First-principles data

Ca₂Mg₃Cu (#166); PBEsol; bulk resistivity × MFP, basal plane: 12.63 10⁻¹⁶ Ω m²; ρ0 × λ (∥ c): 13.65 10⁻¹⁶ Ω m²; Poisson's ratio (Voigt–Reuss–Hill average): 0.289; polycrystalline P-wave velocity: 4.952 km s⁻¹; vt (polycrystal): 2.699 km s⁻¹; elastic Debye temperature θD: 308.9 K
HfZr₂ (#191); r2SCAN; bulk resistivity × MFP, basal plane: 15.51 10⁻¹⁶ Ω m²; ρ0 × λ (∥ c): 14.77 10⁻¹⁶ Ω m²
Sr₂AuAg (#123); r2SCAN; bulk resistivity × MFP, basal plane: 11.91 10⁻¹⁶ Ω m²; ρ0 × λ (∥ c): 12.29 10⁻¹⁶ Ω m²
NiAu₂Zn (#123); r2SCAN; bulk resistivity × MFP, basal plane: 13.26 10⁻¹⁶ Ω m²; ρ0 × λ (∥ c): 27.33 10⁻¹⁶ Ω m²
ZrZn₂Ga (#139), on the lattice of ZrAu2Ga; r2SCAN; bulk resistivity × MFP, basal plane: 13.04 10⁻¹⁶ Ω m²; ρ0 × λ (∥ c): 9.394 10⁻¹⁶ Ω m²
NbCu₂ (#191), on the lattice of NbAu2; r2SCAN; bulk resistivity × MFP, basal plane: 43.36 10⁻¹⁶ Ω m²; ρ0 × λ (∥ c): 10.71 10⁻¹⁶ Ω m²
HfTaSi₂ (#123); r2SCAN; bulk resistivity × MFP, basal plane: 7.436 10⁻¹⁶ Ω m²; ρ0 × λ (∥ c): 7.761 10⁻¹⁶ Ω m²
Ni₂CuIn (#123); r2SCAN; bulk resistivity × MFP, basal plane: 20.48 10⁻¹⁶ Ω m²; ρ0 × λ (∥ c): 10.87 10⁻¹⁶ Ω m²
TiSn (I4/mmm); r2SCAN; bulk resistivity × MFP, basal plane: 9.336 10⁻¹⁶ Ω m²; ρ0 × λ (∥ c): 47.85 10⁻¹⁶ Ω m²
Sr₂MgAg (#160); r2SCAN; bulk resistivity × MFP, basal plane: 17.27 10⁻¹⁶ Ω m²; ρ0 × λ (∥ c): 20.37 10⁻¹⁶ Ω m²
Cu3Pt (I4/mmm); PBEsol; bulk resistivity × MFP, basal plane: 10.16 10⁻¹⁶ Ω m²; ρ0 × λ (∥ c): 8.137 10⁻¹⁶ Ω m²
W₄MoAl (#123); PBEsol; bulk resistivity × MFP, basal plane: 9.991 10⁻¹⁶ Ω m²; ρ0 × λ (∥ c): 18.67 10⁻¹⁶ Ω m²; Poisson's ratio (Voigt–Reuss–Hill average): 0.349; polycrystalline P-wave velocity: 4.921 km s⁻¹; vt (polycrystal): 2.372 km s⁻¹; elastic Debye temperature θD: 318.8 K